{"formula": "Si3N4 on polar GaN surfaces", "case": "N atom (bonded to 4 Ga at 1.95 to 1.98 Å; 1.2 Å into the GaN from the interface at the Ga face (0001) of GaN) in a stack", "xc": "DFT-HSE06", "remark": "one small model of the interface", "ground-state IAO charge of N [e]": -0.84}
{"formula": "amorphous Al2O3 on amorphous InGaZnO4", "case": "added N atom (bonded to 1 O at 1.33 Å, 1 Ga at 1.93 Å and 1 In at 2.19 Å; 2.6 Å into the amorphous InGaZnO4 from the interface) at an O vacancy with added N (charge +2; spin moment 1 μB; 2.6 Å into the amorphous InGaZnO4 from the interface) in a stack", "xc": "DFT-HSE06", "remark": "one small model of the interface; includes a wider rearrangement of the stack; atoms move off their sites", "ground-state IAO charge of N [e]": -0.26}